First-principles data

When Cs3TeO4F (P-43m) is calculated with HSE06+BSE, the Eb (lowest direct exciton) is 2.678 eV and the lowest dipole-allowed exciton energy is 3.578 eV.
We ran HSE06+BSE on La2Br4ICl (Amm2) (at 2 gigapascals) (remark: doubtful) and found that its Eb (lowest direct exciton) is 0.637 eV and its refractive index n at 589 nm with electron-hole interaction is 2.251.
We ran HSE06+BSE on HfMo2O8 (P-3m1) (-2.4% biaxial strain in the (0001) plane) and found that its Eb (lowest direct exciton) is 1.393 eV, its lowest dipole-allowed exciton energy is 3.632 eV and its refractive index n at 589 nm with electron-hole interaction is 2.039.
When trigonal AgC2N3 is calculated with HSE06+BSE, the Eb (lowest direct exciton) is 0.679 eV, the lowest dipole-allowed exciton energy is 3.892 eV and the refractive index n at 589 nm with electron-hole interaction is 2.105.
When NaLi3B2F10 (C2/m) (under biaxial strain of +1% in the (001) plane, other dimensions fixed) is calculated with G0W0+BSE, the Eb (lowest direct exciton) is 2.271 eV, the lowest dipole-allowed exciton energy is 10.31 eV and the refractive index n at 589 nm with electron-hole interaction is 1.314.
When zircon-type ScVO4 is calculated with HSE06+BSE, the Eb (lowest direct exciton) is 0.514 eV and the refractive index n at 589 nm with electron-hole interaction is 2.302.
Measurements on KHF2 (I4/mcm) find a refractive index of 1.327 (at 589 nm, least principal value). We ran HSE06+BSE on KHF2 (R-3m) and found that its Eb (lowest direct exciton) is 2.447 eV, its lowest dipole-allowed exciton energy is 6.724 eV and its refractive index n at 589 nm with electron-hole interaction is 1.360.
We ran G0W0+BSE on CsBrF2 (Pnnm) (+1.5% (010) biaxial strain) and found that its Eb (lowest direct exciton) is 3.922 eV, its lowest dipole-allowed exciton energy is 6.153 eV and its refractive index n at 589 nm with electron-hole interaction is 1.510.
We ran HSE06+BSE on AlBN2 (Pmc2_1) and found that its Eb (lowest direct exciton) is 0.425 eV, its lowest dipole-allowed exciton energy is 5.617 eV and its refractive index n at 589 nm with electron-hole interaction is 2.247.
When SrZn2F6 (P-31m) is calculated with HSE06+BSE, the Eb (lowest direct exciton) is 1.750 eV, the lowest dipole-allowed exciton energy is 5.961 eV and the refractive index n at 589 nm with electron-hole interaction is 1.522.
We ran G0W0+BSE on Mg2Sc3AlO8 (R-3m) and found that its Eb (lowest direct exciton) is 0.874 eV, its lowest dipole-allowed exciton energy is 5.939 eV and its refractive index n at 589 nm with electron-hole interaction is 1.921.
When Sr2SiF8 (C2/m) (uniaxial [001] strain of +3%, laterally clamped) is calculated with HSE06+BSE, the Eb (lowest direct exciton) is 1.527 eV and the refractive index n at 589 nm with electron-hole interaction is 1.492.
We ran HSE06+BSE on Rb4H2O2BrCl (Pm) and found that its Eb (lowest direct exciton) is 1.109 eV, its lowest dipole-allowed exciton energy is 3.976 eV and its refractive index n at 589 nm with electron-hole interaction is 1.707.
When H5NCl2 (Imm2) (at 4 GPa) is calculated with HSE06+BSE, the Eb (lowest direct exciton) is 1.168 eV, the lowest dipole-allowed exciton energy is 6.265 eV and the refractive index n at 589 nm with electron-hole interaction is 1.759.
When TlSnBr3 (R-3) (on the lattice of TlSnCl3) is calculated with HSE06+BSE, the Eb (lowest direct exciton) is 0.458 eV and the refractive index n at 589 nm with electron-hole interaction is 2.833.
When BaHfSb2O8 (P-3m1) is calculated with HSE06+BSE, the Eb (lowest direct exciton) is 1.244 eV, the lowest dipole-allowed exciton energy is 3.125 eV and the refractive index n at 589 nm with electron-hole interaction is 1.926.